Computed values

Ta2Se (P4/nmm, No. 129), Se–Ta antisite pair, charge: 0 by r2SCAN+rVV10 -> formation energy of a close antisite pair 3.42 eV